Simulation summary

- BaSrZr2O6 (P4/mmm): GGA-PBEsol density 5.814 g/cm³, mean distance to the nearest neighbour 2.250 Å, lattice constant a 5.881 Å, lattice constant c 4.157 Å, mean distance from the Zr site to its 6 nearest neighbours 2.079 Å